Computed values

| compound | space group | method | shear modulus [GPa] | Young's modulus [GPa] | Poisson ratio | volumetric mass density [g/cm3] | bulk modulus [GPa] | universal anisotropy factor A_U | expt. |
|---|---|---|---|---|---|---|---|---|---|
| intermetallic LaY3Ru | Cm | r2SCAN meta-GGA | 15.8 | 42.0 | 0.33 | 5.72 | 37.7 | 2.7 | - |
| zirconium titanium nitride ZrTi2N | Cmmm | r2SCAN meta-GGA | 96.2 | 237 | 0.23 | 5.51 | 148 | 0.45 | - |
| V2W | Fd-3m | r2SCAN meta-GGA | 101 | 267 | 0.32 | 11.3 | 249 | 0.01 | - |
| Cu3(SeO3)2Cl2 | C2/m | r2SCAN+rVV10 | 15.6 | 40.9 | 0.31 | 4.39 | 24.0 | 57 | - |
| intermetallic Sc4NiIn3 | P4/mmm | r2SCAN meta-GGA | 42.5 | 108 | 0.27 | 5.86 | 79.6 | 0.52 | - |
| intermetallic SrNi4Sn2 | I4/mcm | r2SCAN meta-GGA | 38.2 | 103 | 0.35 | 7.84 | 110 | 0.96 | - |
| β-YbLaS3 | - | r2SCAN meta-GGA | 32.3 | 84.5 | 0.31 | 5.66 | 72.3 | 0.53 | YbLaS3 (β, NdYbS3 type): density = 5.79 g/cm³ (single crystal, X-ray) |
| Y6GeAs2Te3 | C2/m | r2SCAN+rVV10 | 47.0 | 116 | 0.23 | 5.86 | 72.5 | 0.85 | - |